Computed values

Calculations on the reactant complex (RC) for the ligand-exchange reaction Sc(CH₃)₂Br + Al(CH₃)₃ → Sc(CH₃)₃ + Al(CH₃)₂Br in the gas phase (S = 0) with ωB97X-D3(BJ) yield a Sc-Br distance (bond that the reaction breaks) of 2.46 Å, a Sc-Br Mayer bond order (bond that the reaction breaks) of 1.03, a Al-C distance (bond that the reaction breaks) of 2.11 Å, a Al-C Mayer bond order (bond that the reaction breaks) of 0.58, a Sc-C distance (bond that the reaction forms) of 2.24 Å and a Sc-C Mayer bond order (bond that the reaction forms) of 0.62.